Relaxed structures from a DFT study of N on C's site at the intrinsic stacking fault on (111) in C (Fd-3m)

They can include metastable forms and reference structures, such as a clean host or a free molecule. Learned potentials proposed many of the starting structures, and made any amorphous part.

A guest at one site (C263N, net moment 1 μB), relaxed in r2SCAN:
264
Lattice="7.5515 -4.3599 0 0 8.7197 0 0 0 22.6649" pbc="T T T"
C 3.779 -2.181 1.516
C 6.296 -2.181 1.516
C 0.003 -0.001 1.516
C 2.52 -0.001 1.516
C 5.037 -0.001 1.516
C 1.261 2.179 1.516
C 3.779 2.179 1.516
C 6.296 2.179 1.516
C 0.003 4.359 1.516
C 2.52 4.358 1.516
C 5.037 4.359 1.516
C 1.262 6.538 1.516
C 5.038 -2.908 2.03
C 1.262 -0.728 2.029
C 3.779 -0.728 2.03
C 6.296 -0.728 2.03
C 0.003 1.452 2.03
C 2.52 1.452 2.029
C 5.038 1.452 2.029
C 1.262 3.632 2.03
C 3.779 3.632 2.03
C 6.296 3.632 2.03
C 0.003 5.812 2.03
C 2.52 5.811 2.029
C 5.039 -2.909 3.572
C 1.263 -0.729 3.571
C 3.781 -0.729 3.571
C 6.298 -0.729 3.572
C 0.005 1.451 3.572
C 2.522 1.451 3.571
C 5.039 1.451 3.571
C 1.263 3.631 3.571
C 3.78 3.631 3.571
C 6.298 3.631 3.571
C 0.005 5.811 3.571
C 2.522 5.811 3.571
C 6.298 -3.636 4.086
C 2.522 -1.456 4.085
C 5.04 -1.456 4.086
C 1.264 0.724 4.085
C 3.781 0.724 4.085
C 6.298 0.724 4.085
C 0.005 2.904 4.086
C 2.522 2.904 4.085
C 5.04 2.904 4.085
C 1.264 5.084 4.085
C 3.781 5.084 4.085
C 0.005 7.264 4.085
C 6.3 -3.636 5.628
C 2.524 -1.457 5.626
C 5.042 -1.457 5.628
C 1.265 0.723 5.627
C 3.783 0.723 5.626
C 6.3 0.724 5.627
C 0.006 2.903 5.628
C 2.523 2.903 5.627
C 5.041 2.904 5.626
C 1.265 5.083 5.626
C 3.782 5.083 5.627
C 0.007 7.264 5.627
C 3.783 -2.184 6.141
C 6.302 -2.185 6.145
C 0.007 -0.003 6.143
C 2.524 -0.004 6.139
C 5.042 -0.004 6.141
C 1.265 2.176 6.143
C 3.783 2.177 6.139
C 6.3 2.177 6.141
C 0.006 4.356 6.141
C 2.523 4.355 6.141
C 5.041 4.357 6.141
C 1.265 6.536 6.139
C 3.784 -2.185 7.681
C 6.303 -2.186 7.69
C 0.009 -0.004 7.686
C 2.527 -0.005 7.679
C 5.043 -0.004 7.681
C 1.267 2.175 7.686
C 3.785 2.176 7.68
C 6.301 2.178 7.682
C 0.007 4.355 7.683
C 2.524 4.354 7.682
C 5.042 4.357 7.683
C 1.267 6.534 7.68
C 5.042 -2.911 8.199
C 1.269 -0.733 8.192
C 3.785 -0.732 8.194
C 6.301 -0.731 8.199
C 0.014 1.446 8.211
C 2.528 1.448 8.192
C 5.044 1.45 8.194
C 1.264 3.628 8.199
C 3.783 3.629 8.195
C 6.301 3.632 8.199
C 0.008 5.81 8.195
C 2.525 5.806 8.194
C 5.042 -2.91 9.739
C 3.787 -0.733 9.732
C 6.3 -0.731 9.739
C 2.539 1.446 9.728
C 5.047 1.451 9.731
C 1.261 3.627 9.74
C 3.782 3.628 9.735
C 6.3 3.635 9.74
C 0.008 5.811 9.735
C 2.526 5.803 9.731
C 1.276 7.978 9.728
C 0.014 1.445 9.769
C 3.797 0.723 10.249
C 2.531 7.251 10.249
C 6.3 -3.632 10.268
C 5.04 -1.456 10.254
C 1.31 0.697 10.261
C 6.302 0.728 10.253
C 0.003 2.9 10.268
C 2.521 2.9 10.25
C 5.042 2.905 10.254
C 1.264 5.081 10.254
C 3.779 5.079 10.253
C 0.008 7.267 10.25
N 1.46 0.61 11.727
C 6.265 -3.617 11.833
C 5.031 -1.451 11.817
C 7.523 -1.436 11.833
C 3.813 0.726 11.812
C 6.295 0.749 11.817
C 2.506 2.886 11.808
C 5.039 2.911 11.817
C 1.257 5.081 11.817
C 3.758 5.074 11.817
C 2.536 7.235 11.812
C 0.013 7.287 11.808
C 1.304 -0.736 12.308
C 3.786 -0.732 12.336
C 6.282 -0.692 12.34
C 2.548 1.419 12.308
C 5.05 1.464 12.337
C 1.248 3.623 12.342
C 3.771 3.621 12.337
C 6.297 3.648 12.342
C 0.008 5.824 12.337
C 2.515 5.795 12.337
C 4.999 5.806 12.34
C 7.328 -2.777 12.437
C 7.509 -2.882 13.904
C 1.262 -0.714 13.882
C 3.777 -0.727 13.899
C 6.286 -0.713 13.905
C 2.508 1.445 13.882
C 5.033 1.459 13.901
C 7.55 1.459 13.899
C 1.252 3.633 13.902
C 3.77 3.632 13.899
C 6.291 3.639 13.902
C 2.512 5.811 13.901
C 5.019 5.812 13.905
C 5.03 -1.45 14.42
C 2.515 -1.449 14.412
C 7.541 -1.44 14.434
C 1.248 0.733 14.395
C 3.771 0.727 14.412
C 6.289 0.735 14.421
C 2.511 2.903 14.409
C 5.031 2.91 14.419
C 1.254 5.089 14.419
C 3.767 5.087 14.421
C 6.277 5.09 14.434
C 0 7.274 14.409
C 1.253 0.73 15.947
C 5.03 -1.451 15.959
C 2.513 -1.45 15.954
C 7.546 -1.445 15.964
C 3.771 0.729 15.954
C 6.29 0.732 15.96
C 2.513 2.905 15.953
C 5.03 2.909 15.959
C 1.254 5.089 15.959
C 3.77 5.087 15.96
C 6.284 5.088 15.964
C 0 7.272 15.953
C 7.548 -4.357 16.469
C 3.771 -2.178 16.471
C 6.288 -2.177 16.476
C 2.512 0.003 16.467
C 5.03 0.003 16.471
C 7.547 0.005 16.477
C 1.254 2.182 16.469
C 3.772 2.181 16.47
C 6.291 2.184 16.471
C 2.513 4.36 16.471
C 5.028 4.361 16.477
C 1.256 6.543 16.47
C 7.55 -4.358 18.012
C 3.772 -2.178 18.013
C 6.29 -2.178 18.015
C 2.514 0.002 18.011
C 5.031 0.002 18.013
C 7.549 0.004 18.016
C 1.256 2.181 18.012
C 3.773 2.181 18.013
C 6.292 2.183 18.013
C 2.514 4.36 18.013
C 5.03 4.361 18.016
C 1.256 6.542 18.013
C 5.031 -2.905 18.528
C 7.55 -2.905 18.527
C 1.257 -0.725 18.526
C 3.773 -0.725 18.526
C 6.29 -0.724 18.528
C 2.515 1.454 18.526
C 5.032 1.455 18.526
C 7.55 1.456 18.528
C 1.256 3.634 18.527
C 3.773 3.634 18.528
C 6.291 3.635 18.527
C 2.515 5.814 18.526
C 5.033 -2.906 20.069
C 1.258 -0.726 20.069
C 3.775 -0.726 20.068
C 6.292 -0.725 20.069
C -0.001 1.454 20.069
C 2.516 1.454 20.069
C 5.034 1.454 20.069
C 1.258 3.634 20.069
C 3.774 3.634 20.069
C 6.292 3.634 20.069
C -0.001 5.815 20.069
C 2.516 5.814 20.069
C 6.293 -3.633 20.583
C 2.517 -1.453 20.583
C 5.034 -1.453 20.583
C 1.258 0.727 20.583
C 3.775 0.727 20.583
C 6.293 0.728 20.583
C 0 2.907 20.583
C 2.517 2.907 20.583
C 5.034 2.907 20.583
C 1.258 5.087 20.583
C 3.775 5.087 20.583
C 0 7.267 20.583
C 6.294 -3.633 22.125
C 2.518 -1.454 22.125
C 5.035 -1.453 22.125
C 1.26 0.726 22.125
C 3.777 0.726 22.125
C 6.294 0.727 22.125
C 0.001 2.906 22.125
C 2.518 2.906 22.125
C 5.035 2.906 22.125
C 1.26 5.086 22.125
C 3.777 5.086 22.125
C 0.001 7.266 22.125
C 3.777 -2.18 22.639
C 6.294 -2.18 22.639
C 0.002 0 22.639
C 2.519 -0.001 22.639
C 5.036 0 22.639
C 1.26 2.179 22.639
C 3.777 2.179 22.639
C 6.294 2.18 22.639
C 0.001 4.359 22.639
C 2.519 4.359 22.639
C 5.036 4.359 22.639
C 1.26 6.539 22.639

A guest at one site (C263N, net moment 1 μB), relaxed in r2SCAN:
264
Lattice="7.5515 -4.3599 0 0 8.7197 0 0 0 22.6649" pbc="T T T"
C 3.776 -2.18 1.514
C 6.293 -2.18 1.514
C 0.001 0 1.514
C 2.518 0 1.514
C 5.035 0 1.514
C 1.259 2.18 1.514
C 3.776 2.18 1.514
C 6.294 2.18 1.514
C 0 4.36 1.514
C 2.518 4.36 1.514
C 5.035 4.36 1.514
C 1.259 6.54 1.514
C 5.035 -2.906 2.027
C 1.259 -0.727 2.027
C 3.776 -0.727 2.026
C 6.293 -0.726 2.027
C 0 1.453 2.027
C 2.518 1.453 2.027
C 5.035 1.453 2.027
C 1.259 3.633 2.026
C 3.777 3.633 2.027
C 6.294 3.633 2.026
C 0.001 5.813 2.027
C 2.518 5.813 2.027
C 5.034 -2.906 3.566
C 1.259 -0.727 3.566
C 3.776 -0.727 3.565
C 6.293 -0.726 3.566
C 0 1.454 3.566
C 2.518 1.454 3.566
C 5.036 1.454 3.566
C 1.259 3.633 3.565
C 3.777 3.634 3.566
C 6.294 3.633 3.565
C 0.001 5.812 3.566
C 2.518 5.812 3.566
C 6.292 -3.633 4.078
C 2.518 -1.454 4.078
C 5.034 -1.452 4.078
C 1.259 0.727 4.078
C 3.777 0.727 4.078
C 6.293 0.727 4.08
C 0 2.907 4.078
C 2.518 2.907 4.078
C 5.036 2.907 4.078
C 1.259 5.085 4.078
C 3.776 5.087 4.08
C 0 7.266 4.078
C 6.292 -3.633 5.616
C 5.033 -1.452 5.617
C 7.551 -1.452 5.616
C 1.259 0.727 5.616
C 3.778 0.727 5.616
C 6.293 0.727 5.62
C 2.519 2.908 5.616
C 5.037 2.908 5.617
C 1.259 5.084 5.617
C 3.776 5.087 5.62
C 0 7.265 5.616
C 2.518 7.265 5.616
C 3.776 -2.18 6.133
C 6.289 -2.177 6.126
C 2.52 -0.001 6.126
C 5.035 0 6.133
C 1.259 2.183 6.126
C 3.781 2.182 6.126
C 6.293 2.18 6.133
C 0 4.36 6.133
C 2.518 4.36 6.133
C 5.035 4.36 6.133
C 7.55 4.359 6.126
C 1.259 6.535 6.126
C 3.776 -2.18 7.676
C 6.287 -2.176 7.661
C 2.522 -0.003 7.661
C 5.035 0 7.676
C 1.259 2.185 7.661
C 3.783 2.184 7.661
C 6.293 2.179 7.676
C 0 4.36 7.676
C 2.518 4.36 7.676
C 5.034 4.36 7.676
C 7.548 4.357 7.661
C 1.259 6.532 7.661
C 5.036 -2.906 8.189
C 7.539 -2.899 8.159
C 3.777 -0.727 8.188
C 6.294 -0.727 8.189
C 2.531 1.461 8.159
C 5.034 1.453 8.189
C 1.259 3.634 8.188
C 3.776 3.633 8.189
C 6.292 3.633 8.188
C 0.001 5.814 8.189
C 2.517 5.814 8.189
C 1.259 7.978 8.159
C 5.044 -2.907 9.732
C 1.259 -0.709 9.684
C 3.776 -0.726 9.733
C 6.298 -0.734 9.732
C 0.016 1.445 9.684
C 2.503 1.445 9.684
C 5.026 1.453 9.732
C 1.259 3.633 9.733
C 3.772 3.626 9.732
C 6.294 3.633 9.733
C 0.005 5.821 9.732
C 2.514 5.821 9.732
N 1.259 0.727 10.005
C 6.313 -3.639 10.253
C 5.037 -1.454 10.254
C 2.513 -1.434 10.253
C 3.757 0.721 10.253
C 6.293 0.727 10.254
C 0.015 2.892 10.253
C 2.503 2.892 10.253
C 5.033 2.905 10.254
C 1.259 5.089 10.254
C 3.776 5.087 10.254
C 0.006 7.286 10.253
C 6.305 -3.634 11.825
C 5.036 -1.454 11.821
C 2.512 -1.443 11.825
C 3.764 0.726 11.825
C 6.293 0.727 11.82
C 0.007 2.896 11.825
C 2.511 2.896 11.825
C 5.034 2.906 11.821
C 1.259 5.088 11.821
C 3.776 5.087 11.82
C 0.006 7.277 11.825
C 1.259 0.727 12.052
C 5.039 -2.908 12.341
C 3.775 -0.726 12.344
C 6.297 -0.729 12.341
C 5.031 1.452 12.341
C 1.259 3.631 12.344
C 3.773 3.631 12.341
C 6.295 3.634 12.344
C 0.001 5.817 12.341
C 2.517 5.817 12.341
C 1.259 -0.719 12.376
C 0.007 1.45 12.376
C 2.512 1.45 12.376
C 5.034 -2.906 13.91
C 7.538 -2.898 13.942
C 3.774 -0.725 13.912
C 6.293 -0.726 13.91
C 2.532 1.462 13.942
C 5.036 1.453 13.91
C 1.259 3.631 13.912
C 3.777 3.634 13.91
C 6.296 3.634 13.912
C 0 5.812 13.91
C 2.518 5.812 13.91
C 1.259 7.977 13.942
C 5.034 -1.453 14.427
C 7.549 -1.45 14.438
C 3.781 0.728 14.438
C 6.293 0.727 14.426
C 2.521 2.91 14.438
C 5.036 2.907 14.427
C 1.259 5.085 14.427
C 3.776 5.087 14.426
C 6.289 5.088 14.438
C -0.001 7.262 14.438
C 2.519 7.262 14.438
C 1.259 0.727 14.451
C 2.521 -1.456 15.974
C 5.035 -1.453 15.969
C 1.259 0.727 15.98
C 3.78 0.725 15.974
C 6.293 0.727 15.969
C 0 2.911 15.974
C 2.518 2.911 15.974
C 5.035 2.907 15.969
C 7.549 2.904 15.974
C 1.259 5.087 15.969
C 3.776 5.087 15.969
C 6.29 5.085 15.974
C 3.778 -2.181 16.485
C 6.293 -2.179 16.485
C 2.52 -0.001 16.488
C 5.036 -0.001 16.485
C 1.259 2.182 16.488
C 3.777 2.18 16.485
C 6.292 2.179 16.485
C 0 4.362 16.485
C 2.518 4.362 16.485
C 5.033 4.359 16.485
C 7.55 4.359 16.488
C 1.259 6.539 16.485
C 3.777 -2.181 18.024
C 6.293 -2.18 18.024
C 2.519 -0.001 18.025
C 5.036 -0.001 18.024
C 1.259 2.181 18.025
C 3.777 2.18 18.024
C 6.292 2.179 18.024
C 0.001 4.361 18.024
C 2.518 4.361 18.024
C 5.034 4.359 18.024
C 1.259 6.539 18.024
C -0.001 8.719 18.025
C 5.035 -2.907 18.537
C 1.259 -0.727 18.537
C 3.777 -0.727 18.537
C 6.294 -0.726 18.537
C 0 1.453 18.537
C 2.518 1.453 18.537
C 5.035 1.453 18.537
C 1.259 3.634 18.537
C 3.776 3.633 18.537
C 6.293 3.633 18.537
C 0 5.813 18.537
C 2.518 5.813 18.537
C 5.035 -2.907 20.076
C 1.259 -0.727 20.075
C 3.777 -0.727 20.076
C 6.294 -0.727 20.076
C 0 1.453 20.075
C 2.518 1.453 20.075
C 5.035 1.453 20.076
C 1.259 3.634 20.076
C 3.776 3.633 20.076
C 6.293 3.633 20.076
C 0 5.813 20.076
C 2.518 5.813 20.076
C 6.293 -3.633 20.588
C 2.518 -1.453 20.588
C 5.035 -1.453 20.589
C 1.259 0.727 20.588
C 3.776 0.727 20.588
C 6.293 0.727 20.588
C 0.001 2.907 20.588
C 2.518 2.907 20.588
C 5.035 2.906 20.589
C 1.259 5.087 20.589
C 3.776 5.087 20.588
C 0 7.266 20.588
C 6.294 -3.633 22.127
C 2.518 -1.453 22.127
C 5.035 -1.453 22.127
C 1.259 0.727 22.127
C 3.776 0.727 22.127
C 6.293 0.727 22.127
C 0.001 2.907 22.127
C 2.518 2.907 22.127
C 5.035 2.907 22.127
C 1.259 5.087 22.127
C 3.776 5.087 22.127
C 0.001 7.266 22.127
C 3.776 -2.18 22.64
C 6.293 -2.18 22.64
C 0.001 0 22.64
C 2.518 0 22.64
C 5.035 0 22.64
C 1.259 2.18 22.64
C 3.776 2.18 22.64
C 6.294 2.18 22.64
C 0.001 4.36 22.64
C 2.518 4.36 22.64
C 5.035 4.36 22.64
C 1.259 6.54 22.64

A guest at one site (C263N, net moment 1 μB), relaxed in r2SCAN:
264
Lattice="7.5515 -4.3599 0 0 8.7197 0 0 0 22.6649" pbc="T T T"
C 3.782 -2.177 1.514
C 6.299 -2.177 1.514
C 0.006 0.003 1.514
C 2.523 0.003 1.514
C 5.04 0.003 1.514
C 1.264 2.183 1.514
C 3.782 2.183 1.514
C 6.299 2.183 1.514
C 0.006 4.363 1.514
C 2.523 4.363 1.514
C 5.04 4.363 1.514
C 1.264 6.543 1.514
C 5.041 -2.903 2.028
C 1.265 -0.723 2.028
C 3.782 -0.724 2.029
C 6.299 -0.724 2.028
C 0.007 1.457 2.028
C 2.523 1.457 2.028
C 5.041 1.456 2.028
C 1.265 3.637 2.029
C 3.782 3.637 2.028
C 6.3 3.637 2.027
C 0.006 5.817 2.028
C 2.523 5.817 2.028
C 5.043 -2.902 3.57
C 1.267 -0.722 3.57
C 3.784 -0.723 3.571
C 6.301 -0.723 3.571
C 0.008 1.458 3.57
C 2.525 1.457 3.57
C 5.043 1.457 3.569
C 1.266 3.638 3.571
C 3.784 3.638 3.569
C 6.302 3.638 3.567
C 0.008 5.818 3.57
C 2.525 5.818 3.571
C 6.302 -3.628 4.083
C 2.525 -1.448 4.085
C 5.043 -1.45 4.085
C 1.267 0.731 4.085
C 3.784 0.73 4.084
C 6.302 0.73 4.083
C 0.009 2.91 4.085
C 2.525 2.911 4.084
C 5.046 2.913 4.079
C 1.267 5.092 4.085
C 3.784 5.091 4.083
C 0.009 7.271 4.083
C 6.304 -3.628 5.625
C 2.526 -1.446 5.628
C 5.045 -1.449 5.628
C 1.268 0.732 5.628
C 3.787 0.733 5.625
C 6.303 0.731 5.625
C 0.011 2.91 5.628
C 2.528 2.913 5.625
C 5.049 2.914 5.616
C 1.268 5.093 5.628
C 3.785 5.093 5.625
C 0.01 7.272 5.625
C 3.784 -2.174 6.14
C 6.306 -2.177 6.144
C 0.01 0.005 6.141
C 2.526 0.007 6.144
C 5.045 0.004 6.139
C 1.269 2.183 6.144
C 3.796 2.191 6.126
C 6.305 2.185 6.136
C 0.01 4.364 6.14
C 2.526 4.366 6.139
C 5.045 4.367 6.136
C 1.268 6.549 6.144
C 3.783 -2.172 7.68
C 6.306 -2.179 7.69
C 0.007 0.004 7.684
C 2.528 0.013 7.691
C 5.045 0.003 7.68
C 1.276 2.182 7.691
C 3.802 2.195 7.653
C 6.305 2.183 7.676
C 0.01 4.361 7.68
C 2.526 4.367 7.68
C 5.043 4.369 7.676
C 1.266 6.55 7.69
C 5.04 -2.9 8.195
C 1.26 -0.706 8.211
C 3.782 -0.72 8.196
C 6.303 -0.727 8.196
C 0.019 1.444 8.211
C 2.556 1.475 8.186
C 5.053 1.458 8.187
C 1.268 3.634 8.196
C 3.789 3.647 8.187
C 6.297 3.635 8.194
C 0.009 5.814 8.195
C 2.522 5.822 8.196
C 5.022 -2.896 9.734
C 3.775 -0.712 9.732
C 6.301 -0.737 9.735
C 5.069 1.45 9.731
C 2.724 1.573 9.651
C 1.271 3.624 9.732
C 6.286 3.629 9.734
C 3.791 3.664 9.731
C 0.003 5.796 9.734
C 2.513 5.824 9.735
C 7.523 -2.941 9.764
C 1.215 7.985 9.764
C 3.805 0.745 10.236
C 2.548 2.922 10.236
C 2.508 -1.432 10.261
C 5.033 -1.449 10.251
N 1.051 0.606 10.35
C 6.311 0.716 10.251
C 0.014 2.887 10.261
C 5.04 2.91 10.251
C 7.535 2.876 10.255
C 1.262 5.082 10.251
C 3.776 5.107 10.251
C 6.258 5.087 10.255
C 5.03 -1.454 11.814
C 7.55 -1.459 11.818
C 1.208 0.697 11.81
C 3.772 0.729 11.801
C 6.291 0.72 11.815
C 2.517 2.901 11.801
C 5.032 2.905 11.814
C 7.54 2.891 11.819
C 1.256 5.082 11.814
C 3.77 5.088 11.815
C 6.274 5.084 11.819
C 2.512 7.268 11.818
C 7.531 -2.912 12.345
C 3.771 -0.724 12.332
C 6.289 -0.731 12.337
C 2.506 1.447 12.304
C 7.545 1.444 12.34
C 5.029 1.451 12.333
C 1.259 3.628 12.332
C 3.772 3.629 12.333
C 6.285 3.628 12.339
C 2.512 5.811 12.337
C 5.024 5.812 12.34
C 1.244 7.978 12.345
C 7.543 -2.911 13.903
C 3.771 -0.727 13.897
C 6.289 -0.73 13.9
C 2.508 1.447 13.885
C 7.547 1.448 13.902
C 5.029 1.451 13.897
C 1.256 3.629 13.897
C 3.771 3.63 13.897
C 6.287 3.629 13.902
C 2.513 5.811 13.9
C 5.028 5.811 13.902
C 1.251 7.987 13.903
C 5.029 -1.455 14.417
C 7.548 -1.456 14.417
C 1.253 0.723 14.414
C 3.769 0.725 14.411
C 6.288 0.723 14.418
C 2.513 2.901 14.411
C 5.029 2.903 14.417
C 7.546 2.902 14.42
C 1.255 5.083 14.417
C 3.771 5.083 14.418
C 6.286 5.083 14.42
C 2.513 7.264 14.417
C 5.031 -1.455 15.957
C 7.549 -1.455 15.957
C 1.256 0.725 15.956
C 3.771 0.725 15.954
C 6.289 0.724 15.957
C 2.514 2.903 15.954
C 5.031 2.904 15.957
C 7.548 2.904 15.958
C 1.256 5.084 15.957
C 3.772 5.084 15.957
C 6.289 5.084 15.958
C 2.514 7.265 15.957
C 6.29 -2.181 16.471
C 2.514 -0.001 16.47
C 5.031 -0.001 16.47
C 7.549 -0.002 16.471
C 1.256 2.178 16.47
C 3.773 2.178 16.47
C 6.29 2.178 16.472
C 2.515 4.357 16.47
C 5.031 4.358 16.472
C 7.549 4.358 16.471
C 1.256 6.538 16.471
C 3.773 6.538 16.471
C 6.292 -2.181 18.013
C 2.516 -0.001 18.012
C 5.033 -0.001 18.012
C 7.551 -0.001 18.012
C 1.258 2.179 18.012
C 3.775 2.179 18.012
C 6.292 2.179 18.013
C 2.516 4.358 18.012
C 5.033 4.359 18.013
C 7.551 4.359 18.012
C 1.258 6.539 18.012
C 3.775 6.539 18.012
C 1.258 -0.727 18.526
C 3.775 -0.727 18.526
C 6.292 -0.727 18.526
C 0 1.453 18.526
C 2.517 1.453 18.526
C 5.034 1.453 18.526
C 1.258 3.632 18.526
C 3.775 3.632 18.526
C 6.292 3.633 18.526
C 0 5.812 18.526
C 2.517 5.812 18.526
C 5.034 5.813 18.526
C 5.036 -2.906 20.068
C 1.26 -0.726 20.068
C 3.777 -0.726 20.068
C 6.294 -0.726 20.068
C 0.001 1.454 20.068
C 2.519 1.454 20.068
C 5.035 1.454 20.068
C 1.26 3.634 20.068
C 3.777 3.633 20.068
C 6.294 3.634 20.068
C 0.001 5.813 20.068
C 2.518 5.813 20.068
C 6.295 -3.632 20.582
C 2.519 -1.453 20.582
C 5.036 -1.453 20.582
C 1.261 0.727 20.582
C 3.778 0.727 20.582
C 6.295 0.727 20.582
C 0.002 2.907 20.582
C 2.519 2.907 20.582
C 5.036 2.907 20.582
C 1.26 5.087 20.582
C 3.778 5.087 20.582
C 0.002 7.267 20.582
C 6.297 -3.631 22.123
C 2.521 -1.452 22.124
C 5.038 -1.452 22.124
C 1.262 0.728 22.123
C 3.779 0.728 22.124
C 6.296 0.728 22.124
C 0.004 2.908 22.124
C 2.521 2.908 22.124
C 5.038 2.908 22.124
C 1.262 5.088 22.124
C 3.779 5.088 22.124
C 0.004 7.268 22.123
C 3.78 -2.178 22.637
C 6.297 -2.178 22.637
C 0.004 0.002 22.637
C 2.521 0.002 22.638
C 5.038 0.002 22.637
C 1.263 2.182 22.638
C 3.78 2.182 22.637
C 6.297 2.182 22.637
C 0.004 4.362 22.637
C 2.521 4.362 22.637
C 5.038 4.362 22.637
C 1.263 6.542 22.637
